{"compound": "bare Ru(0001) surface", "system": "surface Ru atom (bonded to 9 Ru, and to 2 O of the adsorbate; 0.1 Å above the adsorbate-free surface's top heavy atom; one of 2 alike) beside reacted O3 (split into 3 × O (on Ru)), coverage 0.99 per nm²", "method": "r²SCAN on r²SCAN+rVV10 geometries", "remark": "other products may be lower", "Bader atomic charge q(Ru) in the electronic ground state [e]": 0.43, "QTAIM charge of Ru in the presence of the core hole, including the hole's charge [e]": 0.11}
{"compound": "bare RuAl(110)", "system": "surface Ru atom (bonded to 6 Al and 4 Ru, and to C and S of the adsorbate; 0.2 Å above the adsorbate-free surface's top heavy atom) beside reacted thiophene (rearranged), coverage 1.00 per nm²", "method": "r²SCAN on r²SCAN+rVV10 geometries", "remark": "other products may be lower", "Bader atomic charge q(Ru) in the electronic ground state [e]": -0.92, "QTAIM charge of Ru in the presence of the core hole, including the hole's charge [e]": -0.93}